Computed values

* aqueous conversion of [CuF2(H2O)4] (octahedral, doublet) to [CuF2(H2O)3] (square pyramidal, doublet), atom balance closed with H2O(liq): LC-ωPBE-D3(BJ)/SMD//B3LYP-D4 with no outer waters (remark: not checked against measurements) standard Gibbs energy change at 25 °C -11.9 kJ/mol
* calcium thallium nitride Ca$_7$Tl$_3$N$_2$ (Cmmm), DFT-r2SCAN optimised structure, c$_0$ < a$_0$ < b$_0$: DFT (PBEsol) mean Fermi velocity 4.55 ×10⁵ m/s
* gas-phase fragmentation of the Mo(CF$_3$)Cl$_5$⁻ anion to MoCl$_5$⁻ and neutral CF$_3$: ωB97M-V//ωB97X-D3(BJ) (remark: not checked against measurements; far from the other functionals) dissociation energy at 0 K 0.69 eV
* AlN (aluminium nitride) (P6$_3$mc), He_i at the (11$\bar{2}$0) prismatic stacking fault (PSF), 1/2[1$\bar{1}$01] translation, in the 0 charge state: r2SCAN meta-GGA (remark: not checked against measurements) segregation energy (on the lowest site in the fault, negative if bound) -1.083 eV
* gas-phase electron-impact dissociative ionization e + CF$_2$ClI → CF$_2$I⁺ + Cl + 2e: CCSD(T)//ωB97X-D3(BJ) thermochemical threshold energy at 0 K 11.43 eV
* Pt-Ag compound PtAg$_3$ (Pm$\bar{3}$m): r2SCAN meta-GGA (remark: not checked against measurements) share of the projected density of states at the Fermi level (Pt s orbitals) 6 %, share of the projected density of states at the Fermi level (Pt p orbitals) 5 %, share of the projected density of states at the Fermi level (Pt d orbitals) 19 %, share of the projected density of states at the Fermi level (Ag s orbitals) 43 %, share of the projected density of states at the Fermi level (Ag p orbitals) 9 %, share of the projected density of states at the Fermi level (Ag d orbitals) 19 %
* aqueous conversion of [LaF(OH)(H2O)6]⁺ (distorted dodecahedral, singlet) to [LaF(OH)(H2O)4]⁺ (octahedral, singlet), atom balance closed with H2O(liq): PBE0-D3(BJ)/SMD//B3LYP-D4 with no outer waters (remark: not checked against measurements) standard Gibbs energy change at 25 °C -14.8 kJ/mol
* amorphous In-Ga-Zn oxide (In:Ga:Zn = 1:1:4), O vacancy (charge +1; the missing O was bonded to 4 Zn; nearest metals Zn at 2.0 Å, Zn at 2.1 Å, Zn at 2.2 Å, Zn at 3.2 Å and Zn at 3.3 Å): LAK on r²SCAN geometries (remark: not checked against measurements; a learned potential made the glass; this form is never the stable one in HSE06) standard deviation of the whole ESR pattern from In, Ga and H hyperfine splittings 10.4 mT, standard deviation of the whole ESR pattern from In, Ga and H hyperfine splittings (without the nucleus that adds most) 7.3 mT, participation ratio of the spin (as a share of a cell of about 160 atoms) 0.073
* ligand-exchange pathway from WF$_6$ + AlH$_3$ to WHF$_5$ + AlH$_2$F in the gas phase: r²SCAN-D4//ωB97X-D3(BJ) (remark: not checked against measurements) reaction enthalpy at 298 K -4.0 kJ/mol
* second transition state in the aqueous cleavage of the Si-O bond of Si(OH)2F-OSi(OH)3 (a cluster model of SiO2) by water (helped by H2PO4⁻), 3 further explicit waters, etchant at 1 mol/L, associative path; at this point: 2 H transfers: B3LYP-D4/C-PCM Si-O distance (bond to the leaving group) 1.666 Å, magnitude of the imaginary frequency 638 cm-1
* HCOOH(ads) on bare monoclinic-phase ZrO$_2$($\bar{1}$11), 0.75 intact molecules per nm²: ωB97M-V//r²SCAN+rVV10 (remark: at best metastable, as a reacted form is lower in r2SCAN+rVV10) adsorption energy (negative if bound) -1.59 eV
* gas-phase dissociative ionization e⁻ + Zr(NH2)(NMe2)2 → Zr(NH2)(NMe2)⁺ + NMe2 + 2 e⁻: ωB97M-V//ωB97X-D3(BJ) (remark: not checked against measurements) thermochemical threshold energy at 0 K 9.60 eV
* ZrO$_2$:Mg (3.12 cat%) in the monoclinic P21/c phase with compensating V_O on 1.56% of sites, ε$_{xx}$ = ε$_{yy}$ = +2% referred to the polar phase's (001) plane, this phase's own lowest-energy orientation, one SQS realization, Zr$_{31}$MgO$_{63}$: r²SCAN+rVV10 density 5.694 g/cm³, effective polar phonon frequency 350 cm-1
* RhF$_6$* + Zn* → RhF$_5$* + ZnF* step on the (111) surface of Rh: RPBE//rev-vdW-DF2 (remark: the path may rise further; a lower minimum lies just before the saddle; only an estimate, as no saddle converged; the top lies below the separated reactants or products) activation barrier from the separately adsorbed reactants -0.13 eV
* InGaZnO$_4$ in the amorphous phase, Ga atom (neighbours O at 1.85, 1.85 and 1.86 Å; H at 1.61 Å; nearest metal Zn at 2.81 Å; 1.61 Å from the defect) at an O vacancy holding one H (charge +1; as H on metal; the missing O was bonded to 2 Ga and 2 Zn; nearest metals Zn at 1.7 Å, Ga at 1.7 Å, Ga at 2.3 Å, Zn at 2.6 Å and Zn at 3.6 Å): r²SCAN ΔSCF (remark: not checked against measurements; a learned potential made the glass; without the cell's charged background, about 0.2 eV higher per unit of positive charge) core-level Ga 2p binding-energy shift (relative to its element's mean in the defect-free film) 0.07 eV
* gaseous trimethoxy(methyl)silane (SiMe(OMe)3), Si atom (bonded to 3 O and C), isolated, in vacuum: RPBE ΔSCF on r²SCAN+rVV10 geometries core-level Si 2p3/2 binding energy (from the vacuum level, calibrated to one measured line) 107.15 eV, core-level Si 2p3/2 binding-energy shift (relative to Si bonded to 4 H in gaseous SiH4) 0.05 eV
* amorphous indium gallium zinc oxide with an atomic ratio of In:Ga:Zn = 2:1:3, Ga atom (bonded to 4 O; to 5 O without the defect; 2.43 Å from the defect) at an O vacancy (charge 0; the missing O was bonded to 1 In, 2 Ga and 1 Zn; nearest metals Ga at 1.5 Å, In at 1.9 Å, Zn at 2.0 Å, Ga at 2.4 Å and In at 3.2 Å): HSE06 on r²SCAN geometries (remark: such values missed their lab check; a learned potential made the glass) quadrupole coupling C_Q of ⁷¹Ga -27.1 MHz
* methylated amorphous SiO$_2$ with 2.8 Si-CH$_3$/nm² and 1.4 OH/nm² (model of SiOCH), SiH3Cl adsorbed, supercell area of 1.45 nm²: optB88-vdW//r²SCAN+rVV10 (remark: not checked against measurements; one patch of a glass that a learned potential made; the slab may have a lower form) molecular adsorption energy (negative if bound) -0.58 eV
* clean cobalt (0001) surface, reaction MoO2Cl2 → MoOCl2* + O* (dissociative adsorption), surface supercell of 0.84 nm²: rev-vdW-DF2//r²SCAN+rVV10 (remark: not checked against measurements; other bonds change too) reaction energy (from the separated reactants to the product) -1.78 eV
* tetragonal (P42/nmc) ZrO2 with Al on 18.8% of the cation sites and compensating vacancies on 4.69% of the O sites, stress-free, one quasi-random Zr26Al6O61 cell: HSE06 hybrid DFT (remark: not checked against measurements; the tetragonal cell is distorted, and is tetragonal only on average) shortest edge of the pseudocubic cell 5.007 Å, middle edge of the pseudocubic cell 5.065 Å, longest edge of the pseudocubic cell 5.176 Å
* amorphous Ta2O5, reaction Ta-O + NH3 → Ta-NH2 + H-O of one molecule with one Ta-O bond, at one 2.02 Å bond picked as typical, with the attacked Ta bonded to 6 O, and the leaving O to 2 Ta at an angle of 167° to the bond: PBE0-D3(BJ) on r²SCAN+rVV10 geometries (remark: not checked against measurements; a learned potential made the glass; other bonds change too; the search is unsure in glasses with a metal) energy of the molecule beside the bond before it reacts (relative to the free gas and the empty glass) -0.85 eV
* t-phase Hf$_{0.5}$Zr$_{0.5}$O$_2$ (space group P42/nmc) with 6.25 cation% Ge, ε$_{xx}$ = ε$_{yy}$ = 0% referred to the polar phase's (001) plane, this phase's own lowest-energy orientation, one SQS realization, Hf$_{15}$Zr$_{15}$Ge$_2$O$_{64}$: r²SCAN+rVV10 (remark: this method missed its lab check; the tetragonal cell is distorted, and is tetragonal only on average) energy relative to the polar Pca21 film 4.8 meV per formula unit
* Si (elemental silicon), oxygen interstitial defect next to a substitutional carbon atom (O$_\text{i}$–C$_\text{Si}$), charge 0, Cs symmetry, local vibrational mode: the 4th highest of 5: r2SCAN meta-GGA harmonic wavenumber 614 cm-1, harmonic wavenumber (¹⁸O in place of ¹⁶O at the defect's O) 613 cm-1, harmonic wavenumber (¹³C in place of ¹²C at the defect's C) 605 cm-1
* pristine RuAl (110) facet, C atom (bonded to H, 2 C and Ru; one of 3 alike) of intact adsorbed (2,4-dimethylpentadienyl)(ethylcyclopentadienyl)ruthenium, areal coverage of 1.00 per square nanometer: RPBE ΔSCF on r²SCAN+rVV10 geometries (remark: its lab check passed, but had no case like this; partly dissociated, with a bond stretched by over 18%) core-level C 1s binding energy (from the Fermi level, calibrated to one measured line) 284.09 eV